First-principles data

Q: What does rev-vdW-DF2 give for an ordered monolayer of the phosphonic acid C4H11O3P (R-PO(OH)2 → RPO3H* + ½ H2, R = butyl) on clean platinum (111) surface (surface density 3.75 molecules per nm², 1 in each cell) (remark: this kind of calculation missed its lab check; such tilts were far too large)?
A: The θ_tilt of the chains (vs surface normal) is 62 deg.

Q: What does rev-vdW-DF2 give for an ordered monolayer of the amine C8H19N (R-NH2 → RNH2*, R = octyl) on clean rhodium (111) surface (surface density 4.02 molecules per nm², 1 in each cell) (remark: this kind of calculation missed its lab check; such tilts were far too large)?
A: The θ_tilt of the chains (vs surface normal) is 47 deg.

Task: estimate the rev-vdW-DF2 result for an ordered monolayer of the carboxylic acid C13H26O2 (R-COOH → RCOO* + H*, R = dodecyl, H* on a surface anion) on bare (1-102) surface of α-Al2O3 (surface density 4.11 molecules per nm², 1 in each cell) (remark: this kind of calculation missed its lab check; such tilts were far too large).
Answer: θ_tilt of the chains (vs surface normal) 46 deg